Relaxed structures from a DFT study of interstitial Li at the threading edge (a-type) dislocation in AlN (P63mc)

They can include metastable forms and reference structures, such as a clean host or a free molecule. Learned potentials proposed many of the starting structures, and made any amorphous part.

The defect in the dipole's cell (Al340LiN340, charge +1), relaxed in r2SCAN:
681
Lattice="26.4386 0 -0.0002 1.6211 26.9622 -0.0001 0 0 9.9566" pbc="T T T"
Al 18.091 19.338 0.004
Al 26.281 19.315 0.002
Al 15.105 19.528 0
Al 20.342 21.896 0.023
Al 23.989 21.872 0.006
Al 17.012 22.109 0.006
Al 27.338 22.072 0.004
Al 22.169 24.496 0
N 8.981 9.06 1.82
N 22.19 16.229 1.824
N 20.894 19.091 1.805
N 23.494 19.071 1.797
Al 22.209 20.55 1.751
N 18.918 0.201 1.907
N 22.189 0.173 1.906
N 15.616 0.35 1.904
N 25.487 0.269 1.902
N 2.371 0.425 1.9
N 12.296 0.543 1.903
N 5.697 0.591 1.901
N 8.996 0.652 1.903
N 20.569 2.829 1.897
N 23.808 2.843 1.897
N 0.643 2.943 1.897
N 17.324 2.902 1.899
N 3.959 3.105 1.899
N 14.032 3.062 1.9
N 7.323 3.303 1.902
N 10.678 3.281 1.902
N 19.007 5.521 1.891
N 22.189 5.487 1.89
N 25.38 5.532 1.891
N 15.803 5.634 1.897
N 2.168 5.656 1.896
N 12.527 5.842 1.904
N 5.465 5.871 1.905
N 8.986 6.243 1.931
N 20.658 8.19 1.879
N 23.724 8.191 1.879
N 17.613 8.284 1.88
N 26.778 8.289 1.879
N 3.335 8.477 1.877
N 14.625 8.463 1.878
N 11.751 8.737 1.856
N 6.205 8.764 1.854
N 22.191 10.885 1.867
N 19.209 10.954 1.87
N 25.176 10.951 1.869
N 1.681 11.141 1.873
N 16.269 11.14 1.875
N 4.584 11.387 1.869
N 13.367 11.375 1.87
N 7.483 11.627 1.856
N 10.477 11.62 1.856
N 20.715 13.607 1.854
N 23.665 13.601 1.853
N 17.805 13.814 1.87
N 26.579 13.804 1.868
N 3.05 14.043 1.874
N 14.897 14.043 1.875
N 5.981 14.247 1.87
N 11.972 14.244 1.87
N 8.978 14.315 1.868
N 25.055 16.447 1.855
N 19.327 16.468 1.858
N 1.51 16.705 1.876
N 16.431 16.718 1.878
N 4.459 16.892 1.878
N 13.487 16.898 1.879
N 7.464 16.99 1.877
N 10.488 16.991 1.877
N 18.07 19.375 1.884
N 26.303 19.351 1.881
N 2.84 19.523 1.886
N 15.097 19.542 1.888
N 5.892 19.636 1.885
N 12.054 19.647 1.886
N 8.975 19.679 1.885
N 23.933 21.847 1.924
N 20.395 21.875 1.929
N 17.021 22.093 1.911
N 27.33 22.052 1.909
N 4.159 22.213 1.898
N 13.774 22.249 1.899
N 7.376 22.307 1.895
N 10.573 22.321 1.895
N 22.168 24.453 1.925
N 18.812 24.607 1.903
N 25.526 24.557 1.902
N 2.407 24.722 1.903
N 15.506 24.795 1.905
N 5.709 24.878 1.9
N 12.229 24.932 1.901
N 8.976 24.959 1.899
Al 22.188 17.953 2.435
Al 20.413 23.708 2.422
Al 23.914 23.681 2.424
Al 18.933 2.019 2.478
Al 22.19 1.99 2.477
Al 25.465 2.072 2.477
Al 2.333 2.222 2.478
Al 15.647 2.159 2.478
Al 5.67 2.397 2.477
Al 12.322 2.354 2.478
Al 8.997 2.47 2.477
Al 20.59 4.633 2.477
Al 23.793 4.645 2.476
Al 0.581 4.739 2.477
Al 17.38 4.706 2.477
Al 3.856 4.896 2.48
Al 14.127 4.86 2.479
Al 7.223 5.101 2.497
Al 10.784 5.076 2.501
Al 19.104 7.319 2.477
Al 22.191 7.284 2.476
Al 25.283 7.328 2.477
Al 1.91 7.448 2.48
Al 16.049 7.431 2.48
Al 4.902 7.637 2.483
Al 13.06 7.615 2.483
Al 7.717 7.942 2.492
Al 10.229 7.919 2.488
Al 20.681 9.979 2.473
Al 23.702 9.98 2.472
Al 17.683 10.079 2.475
Al 26.704 10.082 2.475
Al 3.217 10.275 2.475
Al 14.737 10.264 2.475
Al 6.114 10.537 2.472
Al 11.839 10.517 2.471
Al 8.978 10.76 2.47
Al 19.207 12.735 2.469
Al 22.189 12.659 2.465
Al 25.175 12.73 2.468
Al 1.667 12.935 2.472
Al 16.282 12.936 2.472
Al 4.578 13.173 2.473
Al 13.372 13.165 2.473
Al 7.496 13.377 2.476
Al 10.459 13.372 2.476
Al 20.701 15.366 2.458
Al 23.675 15.358 2.458
Al 17.805 15.603 2.469
Al 26.578 15.589 2.468
Al 3.043 15.834 2.475
Al 14.902 15.836 2.476
Al 5.987 16.02 2.477
Al 11.962 16.019 2.478
Al 8.976 16.085 2.477
Al 19.409 18.248 2.456
Al 24.971 18.22 2.454
Al 1.413 18.494 2.479
Al 16.525 18.51 2.481
Al 4.4 18.675 2.479
Al 13.543 18.682 2.48
Al 7.445 18.769 2.478
Al 10.505 18.771 2.478
Al 18.601 21.113 2.462
Al 25.747 21.081 2.463
Al 2.59 21.292 2.475
Al 15.335 21.316 2.476
Al 5.798 21.417 2.476
Al 12.147 21.429 2.477
Al 8.976 21.463 2.476
Al 27.238 23.837 2.48
Al 17.103 23.884 2.48
Al 4.099 23.999 2.478
Al 13.83 24.04 2.479
Al 7.36 24.097 2.477
Al 10.593 24.113 2.478
Al 22.17 26.295 2.482
Al 18.854 26.422 2.477
Al 25.483 26.369 2.477
Al 2.368 26.517 2.478
Al 15.536 26.601 2.477
Al 5.687 26.674 2.477
Al 12.244 26.736 2.477
Al 8.977 26.761 2.477
Li 22.147 22.307 3.495
N 7.688 7.845 4.343
N 10.261 7.83 4.343
N 8.977 10.729 4.328
N 22.189 12.649 4.349
N 20.691 15.349 4.333
N 23.683 15.341 4.332
N 22.187 17.924 4.282
N 19.404 18.23 4.336
N 24.974 18.201 4.331
N 18.933 2.032 4.389
N 22.19 2.004 4.388
N 25.462 2.089 4.387
N 2.332 2.248 4.388
N 15.649 2.174 4.39
N 5.673 2.423 4.392
N 12.32 2.377 4.393
N 8.997 2.492 4.393
N 20.591 4.642 4.38
N 17.385 4.716 4.382
N 23.792 4.657 4.38
N 0.576 4.753 4.381
N 3.849 4.916 4.386
N 14.133 4.875 4.387
N 7.235 5.129 4.394
N 10.767 5.108 4.394
N 19.11 7.316 4.369
N 22.191 7.284 4.369
N 25.278 7.327 4.368
N 1.894 7.44 4.367
N 16.064 7.419 4.369
N 4.87 7.61 4.362
N 13.092 7.587 4.363
N 20.679 9.971 4.36
N 23.703 9.973 4.36
N 17.678 10.063 4.363
N 26.709 10.069 4.362
N 14.733 10.242 4.364
N 3.221 10.255 4.363
N 6.118 10.508 4.353
N 11.835 10.488 4.354
N 19.195 12.719 4.354
N 25.185 12.716 4.353
N 1.681 12.915 4.361
N 16.268 12.916 4.362
N 13.359 13.143 4.362
N 4.591 13.152 4.361
N 7.503 13.358 4.351
N 10.45 13.352 4.352
N 17.795 15.585 4.357
N 26.588 15.572 4.354
N 3.052 15.816 4.365
N 14.893 15.818 4.367
N 5.994 16.008 4.364
N 11.955 16.005 4.364
N 8.976 16.075 4.362
N 1.406 18.481 4.372
N 16.53 18.495 4.374
N 4.396 18.67 4.375
N 13.546 18.675 4.375
N 7.444 18.769 4.373
N 10.506 18.77 4.373
N 18.589 21.121 4.408
N 25.747 21.092 4.408
N 2.577 21.305 4.393
N 15.345 21.325 4.393
N 5.792 21.429 4.385
N 12.153 21.439 4.386
N 8.977 21.473 4.383
N 20.509 23.644 4.375
N 23.818 23.62 4.375
N 17.124 23.903 4.399
N 27.215 23.859 4.397
N 4.092 24.023 4.391
N 7.359 24.118 4.388
N 10.595 24.13 4.388
N 13.837 24.059 4.392
N 22.168 26.309 4.402
N 18.866 26.423 4.394
N 25.469 26.371 4.392
N 2.363 26.543 4.39
N 15.538 26.622 4.393
N 5.688 26.701 4.39
N 8.978 26.784 4.39
N 12.244 26.757 4.391
N 22.217 20.765 4.835
Al 5.45 5.881 4.939
Al 12.537 5.851 4.94
Al 8.979 6.303 4.862
Al 8.98 9.001 4.941
Al 22.189 16.208 4.941
Al 18.914 0.239 4.972
Al 22.192 0.212 4.971
Al 25.493 0.299 4.968
Al 15.608 0.379 4.968
Al 2.377 0.459 4.966
Al 5.7 0.618 4.964
Al 12.288 0.57 4.965
Al 8.994 0.674 4.963
Al 17.321 2.929 4.964
Al 20.569 2.855 4.966
Al 23.812 2.871 4.964
Al 0.645 2.97 4.963
Al 3.96 3.134 4.961
Al 14.028 3.089 4.961
Al 7.323 3.33 4.955
Al 10.675 3.31 4.954
Al 19.011 5.534 4.961
Al 22.19 5.501 4.961
Al 25.378 5.547 4.959
Al 15.811 5.646 4.956
Al 2.158 5.669 4.955
Al 20.659 8.189 4.961
Al 23.724 8.191 4.961
Al 17.615 8.277 4.962
Al 26.775 8.284 4.962
Al 14.63 8.446 4.963
Al 3.329 8.462 4.962
Al 6.209 8.727 4.955
Al 11.747 8.701 4.954
Al 19.201 10.94 4.961
Al 22.191 10.875 4.959
Al 25.183 10.938 4.96
Al 1.692 11.121 4.961
Al 16.258 11.119 4.962
Al 13.354 11.349 4.961
Al 4.598 11.362 4.961
Al 7.494 11.597 4.96
Al 10.464 11.59 4.96
Al 20.708 13.589 4.956
Al 23.672 13.584 4.956
Al 17.79 13.79 4.959
Al 26.594 13.781 4.959
Al 3.067 14.018 4.963
Al 14.88 14.017 4.963
Al 5.995 14.225 4.964
Al 11.957 14.222 4.964
Al 8.978 14.298 4.963
Al 19.321 16.437 4.952
Al 25.06 16.417 4.951
Al 1.521 16.679 4.966
Al 16.42 16.69 4.967
Al 4.468 16.874 4.969
Al 13.477 16.878 4.97
Al 7.467 16.978 4.968
Al 10.484 16.979 4.968
Al 20.925 19.03 4.964
Al 23.464 19.012 4.965
Al 18.083 19.338 4.981
Al 26.286 19.315 4.979
Al 2.833 19.511 4.977
Al 15.102 19.527 4.978
Al 5.89 19.633 4.972
Al 12.055 19.642 4.973
Al 8.975 19.678 4.971
Al 16.99 22.109 4.985
Al 27.353 22.071 4.984
Al 4.164 22.229 4.973
Al 7.378 22.321 4.97
Al 10.572 22.333 4.97
Al 13.768 22.261 4.974
Al 22.169 24.519 5.006
Al 18.815 24.629 4.975
Al 25.517 24.578 4.973
Al 2.414 24.754 4.973
Al 15.497 24.822 4.973
Al 5.713 24.903 4.969
Al 8.977 24.98 4.968
Al 12.225 24.952 4.969
Al 20.198 21.917 5.088
Al 24.095 21.87 5.072
N 11.751 8.737 6.834
N 6.205 8.764 6.832
N 8.981 9.06 6.798
N 22.191 10.886 6.845
N 19.209 10.955 6.848
N 25.175 10.952 6.847
N 4.584 11.387 6.847
N 13.367 11.374 6.849
N 7.483 11.627 6.834
N 10.477 11.62 6.835
N 20.716 13.61 6.832
N 23.665 13.604 6.832
N 17.805 13.815 6.848
N 26.579 13.805 6.846
N 5.981 14.247 6.848
N 11.972 14.244 6.849
N 8.978 14.315 6.846
N 22.19 16.237 6.797
N 25.054 16.449 6.83
N 19.328 16.471 6.833
N 20.893 19.119 6.811
N 23.494 19.098 6.812
N 18.92 0.204 6.885
N 22.187 0.177 6.884
N 15.62 0.346 6.882
N 25.483 0.265 6.88
N 2.37 0.425 6.878
N 12.297 0.542 6.882
N 5.697 0.591 6.88
N 8.996 0.651 6.882
N 20.569 2.831 6.876
N 23.808 2.844 6.875
N 0.642 2.942 6.875
N 17.324 2.903 6.877
N 3.959 3.105 6.877
N 14.033 3.061 6.878
N 7.323 3.303 6.881
N 10.679 3.281 6.881
N 19.007 5.521 6.87
N 22.189 5.487 6.868
N 25.38 5.532 6.869
N 15.803 5.634 6.875
N 2.167 5.656 6.874
N 12.527 5.842 6.883
N 5.464 5.871 6.883
N 8.986 6.243 6.909
N 20.658 8.19 6.857
N 23.724 8.191 6.857
N 17.613 8.284 6.859
N 26.777 8.289 6.858
N 3.334 8.477 6.855
N 14.625 8.463 6.857
N 1.681 11.141 6.852
N 16.269 11.14 6.853
N 3.05 14.043 6.852
N 14.897 14.043 6.853
N 1.511 16.705 6.855
N 16.43 16.717 6.856
N 4.46 16.892 6.856
N 13.487 16.897 6.857
N 7.464 16.99 6.855
N 10.488 16.991 6.856
N 18.063 19.376 6.86
N 26.31 19.352 6.857
N 2.842 19.523 6.864
N 15.095 19.542 6.866
N 5.892 19.636 6.863
N 12.053 19.647 6.864
N 8.975 19.679 6.863
Al 22.203 20.651 6.851
N 24.002 21.844 6.934
N 20.327 21.868 6.932
N 17.011 22.091 6.891
N 27.339 22.051 6.889
N 4.161 22.213 6.877
N 13.772 22.249 6.878
N 7.377 22.308 6.873
N 10.572 22.321 6.873
N 22.169 24.461 6.907
N 25.498 24.544 6.885
N 18.84 24.591 6.887
N 2.404 24.721 6.881
N 15.509 24.794 6.883
N 5.708 24.878 6.878
N 12.23 24.932 6.879
N 8.976 24.959 6.878
Al 11.839 10.517 7.45
Al 8.978 10.76 7.449
Al 19.208 12.736 7.447
Al 22.189 12.661 7.443
Al 25.174 12.732 7.446
Al 1.667 12.935 7.45
Al 20.702 15.37 7.435
Al 23.673 15.363 7.434
Al 17.806 15.604 7.447
Al 26.577 15.59 7.446
Al 22.187 17.964 7.406
Al 24.975 18.223 7.429
Al 19.405 18.251 7.431
Al 18.933 2.02 7.458
Al 22.19 1.991 7.457
Al 25.463 2.07 7.455
Al 2.332 2.222 7.456
Al 15.649 2.156 7.456
Al 5.67 2.397 7.456
Al 12.323 2.354 7.456
Al 8.997 2.47 7.456
Al 20.59 4.634 7.455
Al 23.793 4.645 7.455
Al 0.581 4.738 7.455
Al 17.38 4.706 7.456
Al 3.856 4.896 7.458
Al 14.127 4.86 7.458
Al 7.223 5.101 7.475
Al 10.784 5.076 7.479
Al 19.105 7.32 7.456
Al 22.191 7.284 7.454
Al 25.283 7.329 7.455
Al 1.91 7.448 7.458
Al 16.049 7.431 7.458
Al 4.902 7.637 7.461
Al 13.06 7.614 7.461
Al 7.717 7.942 7.47
Al 10.229 7.919 7.467
Al 20.681 9.98 7.451
Al 23.702 9.981 7.45
Al 17.684 10.079 7.453
Al 26.704 10.083 7.453
Al 3.216 10.275 7.453
Al 14.738 10.264 7.453
Al 6.114 10.537 7.45
Al 16.282 12.937 7.45
Al 4.577 13.173 7.452
Al 13.372 13.164 7.452
Al 7.496 13.377 7.454
Al 10.458 13.372 7.454
Al 3.044 15.833 7.454
Al 14.902 15.836 7.454
Al 5.987 16.02 7.456
Al 11.962 16.019 7.456
Al 8.976 16.085 7.456
Al 1.415 18.493 7.459
Al 16.521 18.509 7.461
Al 4.401 18.675 7.457
Al 13.541 18.681 7.458
Al 7.445 18.769 7.456
Al 10.504 18.771 7.456
Al 18.579 21.109 7.469
Al 25.766 21.079 7.463
Al 2.594 21.293 7.456
Al 15.331 21.316 7.458
Al 5.799 21.417 7.455
Al 12.146 21.429 7.456
Al 8.976 21.463 7.455
Al 23.862 23.643 7.474
Al 20.47 23.665 7.477
Al 27.227 23.837 7.455
Al 17.115 23.883 7.456
Al 4.097 23.999 7.456
Al 13.832 24.04 7.457
Al 7.36 24.097 7.456
Al 10.593 24.113 7.456
Al 22.17 26.299 7.465
Al 18.863 26.411 7.455
Al 25.476 26.36 7.454
Al 2.366 26.516 7.456
Al 15.539 26.599 7.456
Al 5.687 26.674 7.455
Al 12.244 26.736 7.456
Al 8.977 26.761 7.455
N 22.185 17.893 9.248
N 19.11 7.315 9.347
N 22.191 7.283 9.347
N 25.278 7.327 9.347
N 1.894 7.439 9.345
N 16.064 7.419 9.347
N 4.87 7.61 9.34
N 13.092 7.587 9.341
N 7.688 7.845 9.321
N 10.261 7.83 9.321
N 20.678 9.97 9.338
N 23.704 9.972 9.338
N 17.678 10.062 9.341
N 26.71 10.068 9.34
N 14.732 10.242 9.342
N 3.222 10.254 9.341
N 6.118 10.508 9.331
N 11.835 10.488 9.332
N 8.977 10.729 9.306
N 22.188 12.646 9.327
N 19.194 12.716 9.331
N 25.187 12.713 9.33
N 1.682 12.914 9.339
N 16.267 12.914 9.34
N 13.359 13.143 9.34
N 4.591 13.153 9.339
N 7.503 13.358 9.33
N 10.45 13.352 9.33
N 20.688 15.341 9.312
N 23.686 15.334 9.31
N 17.792 15.581 9.334
N 26.591 15.567 9.332
N 3.053 15.817 9.344
N 14.893 15.818 9.345
N 5.994 16.008 9.342
N 11.956 16.006 9.343
N 8.976 16.075 9.341
N 19.392 18.213 9.308
N 24.989 18.184 9.303
N 18.933 2.031 9.369
N 22.19 2.003 9.368
N 25.463 2.091 9.365
N 2.332 2.248 9.366
N 15.648 2.176 9.368
N 5.673 2.423 9.371
N 12.319 2.377 9.372
N 8.997 2.492 9.372
N 20.591 4.641 9.359
N 17.385 4.715 9.361
N 23.792 4.656 9.358
N 0.576 4.754 9.359
N 3.849 4.916 9.364
N 14.132 4.876 9.365
N 7.235 5.129 9.373
N 10.767 5.108 9.372
N 1.405 18.483 9.352
N 16.532 18.497 9.354
N 4.395 18.671 9.353
N 13.548 18.676 9.354
N 7.444 18.769 9.352
N 10.506 18.77 9.352
N 18.619 21.118 9.402
N 25.725 21.089 9.398
N 2.572 21.306 9.374
N 15.353 21.326 9.375
N 5.791 21.429 9.364
N 12.155 21.439 9.364
N 8.977 21.473 9.361
N 20.475 23.69 9.398
N 23.855 23.669 9.395
N 17.121 23.903 9.373
N 27.219 23.859 9.371
N 4.093 24.023 9.369
N 7.36 24.117 9.366
N 10.595 24.13 9.366
N 13.836 24.059 9.37
N 22.169 26.308 9.383
N 18.861 26.429 9.372
N 25.476 26.38 9.37
N 2.364 26.544 9.369
N 15.538 26.622 9.372
N 5.688 26.701 9.369
N 8.978 26.784 9.368
N 12.244 26.757 9.37
Al 8.979 6.303 9.84
N 22.185 20.716 9.76
Al 18.913 0.234 9.948
Al 22.193 0.208 9.947
Al 25.494 0.302 9.944
Al 15.608 0.38 9.944
Al 2.377 0.459 9.944
Al 5.7 0.618 9.942
Al 12.288 0.57 9.943
Al 8.994 0.674 9.942
Al 17.321 2.928 9.942
Al 20.569 2.854 9.943
Al 23.812 2.87 9.942
Al 0.645 2.971 9.941
Al 3.96 3.134 9.939
Al 14.028 3.089 9.939
Al 7.323 3.33 9.933
Al 10.675 3.31 9.933
Al 19.011 5.533 9.939
Al 22.19 5.5 9.939
Al 25.378 5.546 9.938
Al 15.811 5.645 9.935
Al 2.159 5.669 9.933
Al 5.45 5.881 9.917
Al 12.536 5.851 9.918
Al 20.659 8.188 9.939
Al 23.725 8.19 9.939
Al 17.615 8.276 9.941
Al 26.776 8.283 9.94
Al 14.63 8.446 9.941
Al 3.329 8.462 9.941
Al 6.209 8.727 9.933
Al 11.747 8.702 9.933
Al 8.98 9.001 9.919
Al 19.201 10.938 9.939
Al 22.191 10.873 9.937
Al 25.183 10.936 9.939
Al 1.692 11.12 9.94
Al 16.258 11.118 9.94
Al 13.354 11.349 9.94
Al 4.598 11.362 9.939
Al 7.494 11.597 9.938
Al 10.464 11.59 9.938
Al 20.706 13.584 9.934
Al 23.673 13.578 9.933
Al 17.788 13.787 9.937
Al 26.596 13.778 9.937
Al 3.067 14.018 9.941
Al 14.88 14.017 9.941
Al 5.995 14.226 9.942
Al 11.957 14.222 9.943
Al 8.978 14.298 9.941
Al 22.189 16.192 9.922
Al 19.318 16.429 9.932
Al 25.064 16.407 9.931
Al 1.521 16.679 9.944
Al 16.421 16.69 9.945
Al 4.468 16.875 9.947
Al 13.478 16.879 9.948
Al 7.467 16.978 9.946
Al 10.484 16.979 9.946
Al 20.919 18.999 9.909
Al 23.47 18.974 9.905
Al 8.975 19.678 9.949
Al 7.377 22.321 9.948
Al 10.573 22.333 9.948
Al 18.811 24.629 9.942
Al 25.526 24.584 9.941
Al 2.414 24.753 9.948
Al 15.498 24.82 9.948
Al 5.713 24.903 9.947
Al 8.977 24.98 9.946
Al 12.225 24.952 9.947
Al 2.831 19.511 9.956
Al 5.89 19.633 9.951
Al 12.056 19.642 9.951
Al 4.161 22.229 9.952
Al 13.773 22.261 9.952
